Task: estimate the PET-MAD-S 1.6 (machine-learned potential) result for Ba<sub>2</sub>SiGe<sub>3</sub> (Imm2).
Answer: bulk modulus 42 GPa

Q: What does SevenNet-l3i5 (machine-learned potential) give for Hf<sub>2</sub>SnSiO<sub>8</sub> (P-1)?
A: The bulk modulus is 206 GPa.

Q: What does GGA-PBEsol give for B2AsN (P-4m2)?
A: The bulk modulus is 206 GPa.

Task: estimate the GGA-PBEsol result for Mg3ZnCd2Te6 (Cm).
Answer: bulk modulus 40 GPa

Task: estimate the PET-OMat-S (machine-learned potential) result for NbTa<sub>3</sub>Se<sub>8</sub> (C2/m).
Answer: bulk modulus 65 GPa

Q: What does MACE-MPA-0 (machine-learned potential) give for Co<sub>4</sub>MnW<sub>3</sub>P<sub>4</sub> (Pm)?
A: The bulk modulus is 213 GPa.

Q: What does GGA-PBE give for spinel ZnIn2O4 (Fd-3m)?
A: The bulk modulus is 135 GPa.

Task: estimate the PET-MAD-S 1.6+D3(BJ) (machine-learned potential) result for Zr<sub>2</sub>Br<sub>3</sub>Cl<sub>5</sub> (P1).
Answer: bulk modulus 12 GPa

Task: estimate the GGA-PBEsol result for Cd<sub>2</sub>SiGeAs<sub>4</sub> (I-4).
Answer: bulk modulus 65 GPa

Task: estimate the GGA-PBEsol result for Al<sub>2</sub>AsP (P2<sub>1</sub>/m).
Answer: bulk modulus 71 GPa

Task: estimate the PBE+D3 result for MgZnSe<sub>2</sub> (R3m).
Answer: bulk modulus 57 GPa

Task: estimate the SevenNet-l3i5 (machine-learned potential) result for HfZrTi<sub>2</sub>Si<sub>8</sub> (Cm).
Answer: bulk modulus 147 GPa